1. RbTlS3 (space group P2_1, No. 4): r2SCAN+rVV10 energy separation between the two highest valence bands 0.00 eV
2. C15H16INO (space group P-1): r2SCAN+rVV10 energy separation between the two highest valence bands 0.01 eV
3. FrSb2S4 (space group P-1, No. 2): r2SCAN+rVV10 energy separation between the two highest valence bands 0.31 eV
4. TaMnIrGa (space group F-43m, No. 216): DFT-r2SCAN energy separation between the two highest valence bands 0.00 eV
5. YSnF7 (space group P2_1, No. 4): DFT-r2SCAN energy separation between the two highest valence bands 0.00 eV
6. Fr2Pd3S4 (space group Fmmm, No. 69): r2SCAN+rVV10 energy separation between the two highest valence bands 0.03 eV
7. Ba2ErInS5 (space group Cmc21): r2SCAN+rVV10 energy separation between the two highest valence bands 0.00 eV
8. tetragonal TlInSe2 (space group I4/mcm, No. 140): r2SCAN+rVV10 energy separation between the two highest valence bands 0.93 eV
9. Sr2GaSbTe5 (space group Cmc2_1, No. 36): r2SCAN+rVV10 energy separation between the two highest valence bands 0.44 eV
10. C18H34N4O10U (space group P-1, No. 2): r2SCAN+rVV10 energy separation between the two highest valence bands 0.02 eV
11. HgSbI (space group C2/m, No. 12): r2SCAN+rVV10 energy separation between the two highest valence bands 0.64 eV
12. K5BiO5 (space group C2, No. 5): DFT-r2SCAN energy separation between the two highest valence bands 0.27 eV
13. CaMg2OsH8 (space group P-3m1, No. 164): DFT-r2SCAN energy separation between the two highest valence bands 0.72 eV
14. Ba2CdPoO6 (space group Fm-3m, No. 225): DFT-r2SCAN energy separation between the two highest valence bands 0.00 eV
15. Ca2AlTaO6 (space group P4mm): DFT-r2SCAN energy separation between the two highest valence bands 0.00 eV
16. Cs4Y2O4(O2) (space group C2/m, No. 12): DFT-r2SCAN energy separation between the two highest valence bands 0.07 eV
17. Ti2Pd2SnGe (space group Pm, No. 6): DFT-r2SCAN energy separation between the two highest valence bands 0.00 eV
18. SnF2 (space group P-3m1, No. 164): r2SCAN+rVV10 energy separation between the two highest valence bands 1.09 eV
19. Tl2PmDyS4 (space group P2/m, No. 10): r2SCAN+rVV10 energy separation between the two highest valence bands 0.73 eV
20. AgMoO2(PO4) (space group P2_1/c, No. 14): DFT-r2SCAN energy separation between the two highest valence bands 0.00 eV
21. SrCa(O2)2 (space group C2, No. 5): DFT-r2SCAN energy separation between the two highest valence bands 0.29 eV
22. BaSi2P2 (space group P4_2mc, No. 105): DFT-r2SCAN energy separation between the two highest valence bands 0.68 eV
23. Rb4Au6S5 (space group P-62c, No. 190): r2SCAN+rVV10 energy separation between the two highest valence bands 0.00 eV
24. Rb2HgTiS4 (space group Fddd): r2SCAN+rVV10 energy separation between the two highest valence bands 0.32 eV